Computed values

r2SCAN-D4//ωB97X-D3(BJ) run on gas-phase dissociation MgCpBr → MgBr + Cp (remark: not checked against measurements) finished: 0 K bond dissociation energy = 3.43 eV
B2GP-PLYP-D3(BJ)//ωB97X-D3(BJ) run on gas-phase dissociation BH2(OMe) → BH(OMe) + H (remark: not checked against measurements) finished: 0 K bond dissociation energy = 4.36 eV
r2SCAN-D4//ωB97X-D3(BJ) run on gas-phase dissociation Co(allyl)(CO)3 → Co(CO)3 + allyl (remark: not checked against measurements; the double hybrid and the other functionals disagree) finished: 0 K bond dissociation energy = 2.40 eV
ωB97M-V//ωB97X-D3(BJ) run on gas-phase dissociation SiEt2 → SiEt + C2H5 (remark: not checked against measurements) finished: 0 K bond dissociation energy = 3.03 eV
r2SCAN-D4//ωB97X-D3(BJ) run on splitting of a free Re(O)H molecule into neutral ReH and O fragments (remark: not checked against measurements; includes a large, rough spin-orbit shift; a ground state's spin is unsure) finished: 0 K bond dissociation energy = 6.85 eV
ωB97M-V//ωB97X-D3(BJ) run on the gas-phase dissociation TiCl(OEt) → Ti(OEt) + Cl (remark: not checked against measurements; a ground state's spin is unsure) finished: 0 K bond dissociation energy = 5.29 eV
PBE0-D3(BJ)//ωB97X-D3(BJ) run on removal of CF3 from gaseous Ti(CF3)Cl3 to leave TiCl3 (remark: not checked against measurements) finished: 0 K bond dissociation energy = 1.85 eV
B2GP-PLYP-D3(BJ)//ωB97X-D3(BJ) run on the gas-phase dissociation TaOF → TaO + F (remark: not checked against measurements) finished: 0 K bond dissociation energy = 5.83 eV